formula	space group	system	functional	result
tetragonal BaAg2BiAs	P4/nmm	-	r2SCAN meta-GGA	a-axis length 4.743 Å; lattice constant c 11.70 Å
manganese disilicide	-	film, in (001) orientation,, about 15 Å thick, with Au for the outermost Si	DFT-LDA	theoretical E_gap 0.0 eV
monoclinic In3Ga3P2As4	Pm	-	optPBE-vdW	theoretical E_gap 0.0 eV
orthorhombic Li5NBr2	Immm	-	HISS	theoretical E_gap 3.9 eV
Ni2Cu3AlIn4	Cm	-	MACE-MPA-0 (machine-learned potential)	bulk modulus K 93 GPa
rhombohedral SnGe5Si8	R3m	neutral Ge on the Si site (site 1 of 8), 42-atom cell	GFN1-xTB (tight binding)	density of electronic states g(E) within roughly 0.4 eV on either side of the Fermi level 0.103 states/eV per atom
tetragonal SrAu2Zn2(100) slab	I4/mmm	6.3 Å film	r2SCAN+D3(BJ)	surface energy γ 1.1 J/m²
BaIn2Ir4Sn4	I-42m	-	r2SCANh	theoretical largest spacing between adjacent energy levels near the Fermi level 0.609 eV; theoretical energy gap between occupied and unoccupied states 0.609 eV